First-principles data

| compound | system | functional | remark | result |
|---|---|---|---|---|
| elementary step CHCHCHCHCH* + * → CHCHCHCCH* + H* on TaSi2(10-12) with Si termination | - | RPBE//rev-vdW-DF2 | not checked against measurements | reaction energy with each species adsorbed separately -0.15 eV |
| 4H-SiC | defect pair of F substituting for C and an interstitial O atom, 4H polytype, charge 0, spin 1/2, on the quasi-cubic site of C, about Cs symmetry, nucleus: F with 2 Si at 1.77 Å, part of the defect, 1.77 Å from the atom with the most spin | DD-PBE0 on HSE06 geometries | probably depends on the cell's size | isotropic part of the fluorine-19 hyperfine coupling 548 MHz; b(¹⁹F) in A∥ = a + 2b 10.4 MHz; net unpaired spin inside the atomic Voronoi polyhedron 0.019 electrons |